DFT results

| Compound | Symmetry | System | Functional | Remark | Result |
|---|---|---|---|---|---|
| Ag4 Ga5 Zn2 | C2/m | (001) face, film thickness 12.6 Å | HSE06 | - | average DOS within approximately ±0.2 eV of the Fermi level 0.307 states/eV per atom |
| Ga2 N1 Y4 | I4/mmm | - | r²SCAN | - | average DOS within approximately ±0.2 eV of the Fermi level 0.468 states/eV per atom |
| Mg1 Pt2 Sr1 Zn1 | I-4m2 | - | rMS-RPBEl | - | average DOS within approximately ±0.2 eV of the Fermi level 0.364 states/eV per atom |
| V2O3 | C2/m | (100) surface, 5.0 Å film | HSE06 | - | average DOS within approximately ±0.2 eV of the Fermi level 0.238 states/eV per atom |
| Co1 Cu2 Ni3 | P3m1 | (11-20) face, film thickness 4.9 Å | HSE06 | - | average DOS within approximately ±0.2 eV of the Fermi level 0.324 states/eV per atom; spin polarisation near the Fermi level 2.81 %; largest on-site spin moment 2.257 Bohr magnetons |
| PtAuAg2 | R-3m | - | optB88-vdW | - | average DOS within approximately ±0.2 eV of the Fermi level 0.342 states/eV per atom; ⟨vF⟩ 9.716 10⁵ m/s |
| Au1 Cs1 Se3 U1 | Cmcm | (110) face, film thickness 12.0 Å | PBEsol | - | average DOS within approximately ±0.2 eV of the Fermi level 1.011 states/eV per atom; spin polarisation near the Fermi level 100 %; largest on-site spin moment 1.955 Bohr magnetons |
| Mn4AlSnC2 | P-6m2 | (11-20) surface, 7.3 Å film | HSE06 | not the ground state | average DOS within approximately ±0.2 eV of the Fermi level 0.275 states/eV per atom; spin polarisation near the Fermi level -0.95 %; largest on-site spin moment 3.253 Bohr magnetons |
| Pd5 Se4 | P21/c | (001) face, film thickness 10.8 Å | optB88-vdW | - | average DOS within approximately ±0.2 eV of the Fermi level 0.414 states/eV per atom |
| C2 Fe1 Y2 | C2/m | - | HSE12s | - | average DOS within approximately ±0.2 eV of the Fermi level 0.328 states/eV per atom; spin polarisation near the Fermi level -29.80 %; largest on-site spin moment 2.481 Bohr magnetons |
| N1 Ni6 Pd2 | Fm-3m | (111) face, film thickness 8.4 Å | r2SCAN+rVV10 | - | average DOS within approximately ±0.2 eV of the Fermi level 1.280 states/eV per atom |
| Al3 Co1 Rh1 Ru1 | P3m1 | (11-20) face, film thickness 8.3 Å | r²SCAN | - | average DOS within approximately ±0.2 eV of the Fermi level 0.542 states/eV per atom |
| Sc2As | P-62m | - | LDA | - | average DOS within approximately ±0.2 eV of the Fermi level 1.266 states/eV per atom |
| Sc6PtTe2 | P-62m | (10-10) surface, 13.4 Å film | r²SCAN | - | average DOS within approximately ±0.2 eV of the Fermi level 1.040 states/eV per atom |
| Co1 In2 Ni1 Sb2 | R3m | - | r²SCAN | - | average DOS within approximately ±0.2 eV of the Fermi level 0.301 states/eV per atom |
| PuGe3 | Pm-3m | (111) surface, 7.2 Å film | PBEsol | not the ground state | average DOS within approximately ±0.2 eV of the Fermi level 1.875 states/eV per atom; spin polarisation near the Fermi level 74.21 %; largest on-site spin moment 4.759 Bohr magnetons |
| Ba1 Cu2 Mg1 | R-3m | (11-20) face, film thickness 4.5 Å | PBEsol | doubtful | average DOS within approximately ±0.2 eV of the Fermi level 0.392 states/eV per atom |
| As2 N1 Ni2 Sr2 | C2/m | - | PBEsol | - | average DOS within approximately ±0.2 eV of the Fermi level 0.594 states/eV per atom; isotropic shear modulus μ (Hill approximation) 34.46 GPa; Hill-averaged Young's modulus 88.48 GPa; Poisson's ratio (Hill) 0.284; longitudinal sound velocity vl (polycrystalline) 4.387 km s⁻¹; transverse sound velocity vt of the polycrystalline aggregate 2.409 km s⁻¹ |
| Au1 La1 Pd2 | Pmma | - | r²SCAN | - | average DOS within approximately ±0.2 eV of the Fermi level 0.285 states/eV per atom |
| Co1 Si1 Y1 | P4/nmm | (100) face, film thickness 7.8 Å | BEEF-vdW | - | average DOS within approximately ±0.2 eV of the Fermi level 0.656 states/eV per atom |
| Cr1 Mo2 | P-3m1 | (0001) face, film thickness 5.3 Å | LDA | - | average DOS within approximately ±0.2 eV of the Fermi level 1.169 states/eV per atom |
| Mo1 Pd1 Ta2 | P4/mmm | (110) face, film thickness 9.1 Å | r²SCAN | doubtful | average DOS within approximately ±0.2 eV of the Fermi level 0.656 states/eV per atom |
| La5NS4 | I4/mmm | (100) surface, 8.1 Å film | HSE06 | doubtful | average DOS within approximately ±0.2 eV of the Fermi level 0.395 states/eV per atom |
| Au8 Sb1 | I4/mmm | - | r²SCAN | - | average DOS within approximately ±0.2 eV of the Fermi level 0.302 states/eV per atom |
| Co1 Ni2 Sn4 | C2/m | (110) face, film thickness 11.3 Å | r2SCAN+rVV10 | - | average DOS within approximately ±0.2 eV of the Fermi level 0.607 states/eV per atom |
| Nb4 Pt1 | C2/m | (100) face, film thickness 6.6 Å | PBEsol | - | average DOS within approximately ±0.2 eV of the Fermi level 1.451 states/eV per atom |
| K2NiF4-type K2CoF4 | - | (001) face, film thickness 19.6 Å | LDA | - | average DOS within approximately ±0.2 eV of the Fermi level 0.642 states/eV per atom; spin polarisation near the Fermi level -97.60 %; largest on-site spin moment 2.629 Bohr magnetons |
| Mn1 W4 | I4/m | (100) face, film thickness 3.4 Å | HSE06 | - | average DOS within approximately ±0.2 eV of the Fermi level 0.685 states/eV per atom; spin polarisation near the Fermi level -35.40 %; largest on-site spin moment 4.129 Bohr magnetons |
| marcasite-type NiSe2 | Pnnm | (001) surface, 7.3 Å film | PBEsol | - | average DOS within approximately ±0.2 eV of the Fermi level 0.462 states/eV per atom |
| WCo5 | P-62m | (10-10) surface, 11.3 Å film | r²SCAN | - | average DOS within approximately ±0.2 eV of the Fermi level 0.990 states/eV per atom; spin polarisation near the Fermi level -31.82 %; largest on-site spin moment 1.862 Bohr magnetons |
| Al1 Ca2 F8 | - | (100) slab, thickness t ≈ 13 Å (ordered-cell indices), Ba substitution at the outermost Ca sites | HISS | doubtful: the cells may differ in a second way, such as a distortion that only some of them made, so their differences needn't come from the stated change | average DOS within approximately ±0.2 eV of the Fermi level 0.485 states/eV per atom |
| C2 In1 Zn1 Zr4 | P-6m2 | (11-20) face, film thickness 6.6 Å | r²SCAN | - | average DOS within approximately ±0.2 eV of the Fermi level 0.630 states/eV per atom |